We ran r2SCAN+SOC on V_N^0 in La1 N2 Zr1 (R-3m) (28 atoms per supercell) and found that its DOS near EF (about ±0.4 eV) is 0.307 states/eV per atom. When Cd1 S2 Zn1 (Cm) is calculated with r2SCAN, the reciprocal of the direction-averaged inverse hole effective mass is 0.514 m_0. We ran PBEsol+SOC on F2 Mn1 S6 (C2/m) (remark: not the ground state) and found that its electron effective mass m* is 0.86 m_0. When Cd1 Mg3 Te6 Zn2 (Cm) is calculated with SevenNet-l3i5+D3(BJ) (machine-learned potential), the VRH shear modulus G is 12.69 GPa, the polycrystalline Young's modulus (Hill) is 34.60 GPa, the largest normal-mode wavenumber at the simulation cell's Brillouin-zone center is 255.5 cm-1, the alloy formation enthalpy from the Cm parent compounds CdZn5Te6 and CdMg5Te6 is 6.698 meV per atom, the Poisson's ratio νH in the Hill approximation is 0.364 and the longitudinal acoustic velocity (polycrystalline average) is 3.549 km s⁻¹.